DFT results

Calculations on a (21-30) slab of C14 ZrFe₂ with r2SCAN yield a WF of 3.79 eV.